We ran PBEsol on S on O's site in MgO in Fm-3m (neutral) and found that its isotropic on-site force constant of S is 19.6 eV/Å².